Calculated properties

PBEsol run on ZnAu2SiTe4 (space group No. 121) (remark: without LO-TO splitting) finished: highest Γ-point phonon frequency = 322 1/cm
HSE06 run on Ga2In4P3As3 (space group No. 156), at a pressure of 2 GPa finished: computed energy band gap = 0.91 eV